Calculated properties

With r²SCAN, we obtain for a Si dangling bond (backed by three O) with As in place of the Si near the interface of SiO2 on Si0.75Ge0.25(110) strained to Si (4.3 Å into the a-SiO2 from interface 2) (remark: one site in one model; shallow levels aren't counted) a lowest-energy charge state over the entire Si0.75Ge0.25 bandgap of 0.00 e.